DFT results

Crystal, Symmetry, Theory, Remark, Result
tetragonal CsOCN (cesium cyanate), "P4mm, tetragonal", DFT (r2SCAN), -, magnetization M 0.0 μ_B/atom
monoclinic BiTaO4 (bismuth tantalate), "P2_1, monoclinic", r2SCAN+D3, -, ΔH_f -2.4 eV atom⁻¹
BaHgS2, Pmc21, r2SCAN+rVV10, -, ΔH_f -1.4 eV atom⁻¹
wurtzite magnesium selenide, "P6_3mc, hexagonal", r2SCAN+rVV10, -, lowest Γ-point optical vibrational wavenumber 59 cm⁻¹; frequency of the highest optical mode at the Γ point (LO–TO splitting included) 347 cm⁻¹; mean wavenumber of the polar vibrational modes 274 cm⁻¹
YCuO3, P63/mmc, r2SCAN+rVV10, -, V_zz(Cu) 10.52 10²¹ V/m²; EFG asymmetry parameter η at Cu 0.00; ⁶³Cu NQR frequency 27.97 MHz; C_Q(⁶³Cu) 55.95 MHz
orthorhombic Cs2SnI2Cl2, "Fmm2, orthorhombic", DD-r2SCANH with spin-orbit coupling, -, DD-r²SCANH E_g(min. direct) − E_g(fundamental) 0.01 eV
orthorhombic Se2Cl2 (diselenium dichloride), "Pbcn, orthorhombic", r2SCAN+D4, -, calculated density 3.28 g/cm^3; formation energy with respect to competing phases 36 meV per atom
tetragonal Ag2MgGeS4, "I-4, tetragonal", derived from G0W0@r2SCAN, -, computed absolute difference between the G0W0 band gap and 1.7 eV 0.90 eV
cubic LiHoThMg, "F-43m, cubic", "PET-OMat, Reuss's bound at 300 K (on a structure that the potential relaxed and DFT didn't)", -, Reuss bulk modulus at 300 K from a machine-learning interatomic potential 39 GPa
cubic LiRu2Sn, "Fm-3m, cubic", DFT (r2SCAN), -, calculated density 9.23 g/cm^3; crystal binding energy relative to isolated atoms 4.29 eV atom⁻¹; total DOS at the Fermi energy 1.023 per eV per atom
Nb2O5, P41212, "r2SCAN with independent particles and HSE06's gap, where absorption reaches 1 per μm", "by direct transitions alone, 0.99 eV above the indirect gap", photon energy at α = 1 × 10⁴ cm⁻¹ 4.61 eV
tetragonal NaTmHg2Tl4, "P4/mmm, tetragonal", DFT (r2SCAN), -, cell volume per atom 26 Å^3/atom
monoclinic LiSr2Ge6, "Cm, monoclinic", DFT (r2SCAN), -, magnetization M 0.0 μ_B/atom
trigonal NaBa2TcH6, "P-3m1, trigonal", DFT-PBEsol, -, magnetization M 0.0 μ_B/atom
trigonal BaAuBr, "P-3m1, trigonal", hybrid DFT (HSE06), -, computed E_gap 0.1 eV
Na2ZrTeO6, R-3, DFT (r2SCAN), -, cell volume per atom 12 Å^3/atom